{"formula": "GaAlAs2:C (P-4m2, 12.5% of Ga sites, [C] = 1.4×10²¹ cm⁻³)", "case": "ordered alloy phase, periodic dopants in the neutral charge state, undoped r2SCAN lattice vectors, spin-orbit effects omitted", "xc": "LAK on r2SCAN geometries", "remark": "not checked against measurements; its carriers are neither clearly free nor bound", "E_V(doped) − E_V(undoped) with the host cores aligned [eV]": -0.015, "unfolded spectral weight of the valence band maximum [%]": 93, "C contribution to the valence band maximum [%]": 1.0, "spin splitting at the top of the valence band (E_minority − E_majority) [eV]": 0.025}
{"formula": "the reaction MoHCp(CO)3* → MoHCp(CO)2* + CO* on Mo(110) precovered with 11.4 H per nm²", "case": "1.75 nm² cell", "xc": "optB88-vdW//rev-vdW-DF2", "remark": "the same calculation in rev-vdW-DF2 missed its lab check on clean surfaces' barriers; the saddle has no imaginary mode on a rigid slab; DFT didn't follow the whole path; the saddle is mainly another motion than the bond's breaking", "E_TS relative to the gas-phase reactant [eV]": -4.18, "difference in gas-referenced transition-state energy between the covered and clean surfaces (covered − clean) [eV]": 1.03}
{"formula": "one Si atom on free-standing graphene with a four-atom hole (one C and its three neighbours)", "case": "at the saddle point for passage through the sheet", "xc": "HSE06-D3(BJ) on r2SCAN+rVV10 geometries", "remark": "bonds of the sheet break open; the spin state depends on the k-mesh", "net spin moment [μ_B]": 1}
{"formula": "aqueous [Hf(C6H5O7)(H2O)5]⁺", "case": "square antiprismatic, singlet, ligand bound by 1 alcohol O and 2 carboxyl O, protonated at carboxyl O; ligand, in any protonation state: citrate", "xc": "B3LYP-D4/C-PCM with no outer waters", "harmonic frequency of the highest-energy normal mode [cm⁻¹]": 3825}
{"formula": "otherwise hydrogen-saturated 2×1 silicon (001) surface", "case": "band of the twist of GeH2 bonded to two Ge (one mode per cell) at the reacting site after the step Ge2H6(g) → Ge2H5* + H* (at the two atoms of one dimer (bare Ge and bare Ge)), lateral cell size 2.4 nm²", "xc": "r2SCAN+rVV10", "remark": "not checked against measurements; the product may have lower forms", "infrared intensity per cell for polarization perpendicular to the surface [km/mol]": 11}
{"formula": "monoclinic HfO2", "sg": "#14", "case": "nearest-neighbor In_{Hf}–H_{i} pair, overall spin moment 1 μB when the defect charge is -1, 0 μB when it is -2, metastable arrangement when it is -1", "xc": "DD-r2SCAN", "remark": "one charge is never the lowest (negative U); the pair isn't bound at some charges; such values missed their lab check", "vertical emission energy for radiative capture of an electron by the defect in charge state -1 [eV]": 0.93, "E_opt (vertical), electron photoionization to the conduction band from charge -2 [eV]": 4.95}
{"formula": "amorphous Ga-Zn mixed oxide with a molar Ga-to-Zn ratio of 2:1", "case": "Ga atom (with a share of the trapped electrons; neighbours O at 1.87, 1.90 and 1.96 Å; nearest metal Zn at 2.71 Å; 2.79 Å from the defect) at interstitial H (charge -1; as a hydroxyl; nearest metals Zn at 2.3 Å, Ga at 2.4 Å, Ga at 2.5 Å, Ga at 2.7 Å and Ga at 2.8 Å)", "xc": "r2SCAN ΔSCF", "remark": "not checked against measurements; a learned potential made the glass; metals trap two of the electrons; includes a lasting rearrangement of the glass; without the cell's charged background, about 0.2 eV higher per unit of positive charge", "Ga 2p binding energy relative to the average for gallium in the defect-free film [eV]": -0.25}
{"formula": "reaction Ti(C6H6)2* → Ti(cyclo[CCHCHCHCHCH])(C6H6)* + H* on Si-terminated C54-TiSi2(111) precovered with 5.5 I per nm²", "case": "simulation cell of 1.82 nm² in the surface plane", "xc": "harmonic transition-state theory on optB88-vdW//rev-vdW-DF2", "remark": "the same calculation in rev-vdW-DF2 missed its lab check on clean surfaces' barriers; the barrier may be too low, as DFT didn't follow the whole path; may be too fast, as any rise to the separated fragments isn't counted", "base-10 logarithm of the forward reaction rate constant in s⁻¹ at 200 °C": 3.8, "base-10 logarithm of the forward reaction rate constant in s⁻¹ at 300 °C": 5.3, "base-10 logarithm of the forward reaction rate constant in s⁻¹ at 400 °C": 6.3}
{"formula": "α-PdCl2(110)", "case": "reaction Pd* + Cl* + HBr(g) → PdBr* + HCl(g) at a top Pd atom (originally bonded to 4 Cl), 1.55 nm² cell", "xc": "RPBE//r2SCAN+rVV10", "remark": "not checked against measurements", "reaction energy of the ligand's uptake [eV]": -0.24}
{"formula": "gas-phase abstraction reaction of Pt(CH3)2(CO)2 with NH2 to give Pt(CH2)(CH3)(CO)2 and NH3", "xc": "ωB97X-D3(BJ)", "entropy change of the reaction at 298 K and 1 bar [J/(mol K)]": -3.0, "change in zero-point energy on reaction [kJ mol⁻¹]": 5.7}
{"formula": "amorphous indium gallium zinc oxide with an atomic ratio of In:Ga:Zn = 4:1:1", "case": "metal atom (of those within 4 Å) whose 1s level changes most at interstitial H (charge +1)", "xc": "HSE06 on r2SCAN geometries", "remark": "such values missed their lab check; a learned potential made the glass; some sites include a lasting rearrangement of the glass", "average magnitude of C_Q(⁶⁷Zn) over 4 such Zn sites [MHz]": 24.5, "min abs(C_Q) of ⁶⁷Zn over 4 sites where the atom is Zn [MHz]": 14.9, "maximum absolute nuclear quadrupole coupling constant C_Q of zinc-67 among 4 sites where that atom is zinc [MHz]": 30.2, "1σ variation over 4 Zn sites in the unsigned ⁶⁷Zn NMR quadrupolar coupling C_Q [MHz]": 6.8}
{"formula": "the gas-phase reaction WF6 + Si(OH)3(Si(OH)3) → W(Si(OH)3)F5 + SiF(OH)3", "case": "second reactant: a molecular model of an oxygen vacancy, which is an Si-Si bond; surface modeled: silica", "xc": "PW6B95-D3(BJ)//ωB97X-D3(BJ)", "remark": "not checked against measurements", "H(products) − H(reactants) at 298 K [kJ mol⁻¹]": -29.6}
{"formula": "Si2CN4", "sg": "#41", "case": "Pt_{i} center", "xc": "r2SCAN with HSE06 band edges", "remark": "a lower state may be missing; spin-orbit coupling matters here, and is left out; less sure for a partly filled d or f shell; an unsure finite-size correction; the host's gap may be too narrow", "transition level ε(+2/0) measured from the VBM [eV]": 1.75, "transition level ε(+2/0) measured down from the CBM [eV]": 4.03}
{"formula": "N vacancy with added OH near the interface of Al2O3 on GaN(0001)", "case": "1.5 Å into the GaN from its (0001) gallium-face interface with Al2O3 (interface 1)", "xc": "r²SCAN", "remark": "one site in one model; the passivant doesn't stay bonded at the defect; this method missed its lab check", "relaxed N-H bond length, charge +2 [Å]": 1.016, "harmonic N-H stretch wavenumber, charge state +2 [cm⁻¹]": 3460, "anharmonic N-H stretch wavenumber, charge state +2 [cm⁻¹]": 3307, "harmonic ω(N-D) at charge state +2 [cm⁻¹]": 2528, "N-D stretch frequency including anharmonicity, defect charge +2 [cm⁻¹]": 2446}
{"formula": "rhombohedral LaAlO3", "sg": "R-3c", "case": "Be on La's site", "xc": "r2SCAN with HSE06 band edges + a polaron self-interaction correction", "remark": "this method missed its lab check on levels", "ZPL position for electron capture by a center of charge 0 [eV]": 4.41, "reorganization energy for electron capture by the q = 0 defect [eV]": 1.05, "mean phonon energy E_ph for capture of an electron by the 0 charge state [meV]": 62, "lower limit of the Huang-Rhys parameter for electron capture at q = 0": 16.8, "classical energy barrier to non-radiative electron capture by the defect in charge state 0 [eV]": 2.71, "emission FWHM at room temperature for electron capture in charge state 0 [eV]": 0.66}
{"formula": "silicon nitride wet-etch step in which two HF molecules cleave the Si-N bond of the model cluster Si(NHSiH3)F2-NHSiH3 in water", "case": "3 more waters included explicitly, 1 mol dm⁻³ etchant with its components already associated, proceeds associatively", "xc": "ωB97M-V/C-PCM//B3LYP-D4", "remark": "this method missed its lab check; in ωB97M-V/SMD it lies below a neighboring minimum, so is no barrier from that side", "Gibbs free energy change from the isolated reactants to the second transition state (hydrogen transfer) at 25 °C [kJ mol⁻¹]": 23.7, "Gibbs energy ΔG of transition state 3 (hydrogen transfer step) with respect to infinitely separated reactants at 25 °C [kJ mol⁻¹]": 13.6, "Gibbs energy change from the isolated reactants to the fourth transition state (silicon–oxygen bond formation) at 25 °C [kJ mol⁻¹]": 24.1}